With r²SCAN+rVV10, we obtain for a Li2LuYTe4(001) slab [P2/m] a surface energy per unit area of 0.51 J m-2.

With DFT-r2SCAN, we obtain for Ho2CoGe6 [Cmce] a formation energy of -0.53 eV/atom.

With DFT-r2SCAN, we obtain for K18Cd17As18 [P-6m2] (NSP calculation) a volume per atom of 30.2 A^3/atom.

With DFT-r2SCAN, we obtain for an Y2RuIr3(01-15) slab [R-3m] a surface energy per unit area of 2.11 J m-2.

Calculations on the point defect H_i in SrTi3O7 [P21/m] with the study of a defect (r²SCAN, against HSE06's band edges, with one trapped carrier's self-interaction removed) yield an E_form (mid-gap Fermi level, growth conditions favoring the defect) of 0.00 eV.

Calculations on Sr2Gd5As5O2 [I4/mmm] with DFT-r2SCAN yield a mass density of 6.86 g/cm^3, an E_compound − E_competing phases of 132 meV per atom, a cohesive energy (E_coh) of 5.12 eV/atom and an electronic DOS g(EF) of 0.04 per eV per atom.

Calculations on MgZnBe2Te4 [I-4] with HSEsol yield a calculated bandgap energy of 2.71 eV.

Calculations on VSi2O6 [C2] with r²SCAN+U (remark: the magnetic order is undecided) yield a maximum local magnetic moment of 0.75 Bohr magnetons, a magnetic polarization J of 0.09 T and an energy change from FM to the most stable non-FM ordering of 0.0 meV per magnetic atom.

With DFT-HSE06, we obtain for La2AsN [R-3m] a calculated bandgap energy of 0.00 eV.

With DFT-r2SCAN, we obtain for a CuBeAlSiPN5(170) slab [C2221] a surface energy per unit area of 2.40 J m-2.

With the study of adsorption in HSE06 (starting from r²SCAN's structures), we obtain for a CuZn2InSe4(102) slab [I-42m] an E_ads(O) from HSE06 of 2.50 eV, an E_ads(S) from HSE06 of 0.91 eV and an oxygen adsorption energy minus sulfur adsorption energy with the HSE06 hybrid functional of 1.58 eV.

With r²SCAN+U, we obtain for Y7AlW8O32 [Fmm2] a volume per atom of 12.4 A^3/atom.

Calculations on Cr2Pa2O11 [R-3m] with DFT-r2SCAN yield a magnetization M of 0.00 μ_B/atom.

Calculations on a TiBeSi(10-11) slab [P63/mmc] with DFT-r2SCAN yield a work function Φ of 3.89 eV.

With DFT-r2SCAN, we obtain for a Ru3IrGaGe3(11-20) slab [R3] a surface energy per unit area of 1.80 J m-2.

With r²SCAN+rVV10, we obtain for Cs2ZrSnTe4 [Pbcm] a magnetization M of 0.00 μ_B/atom.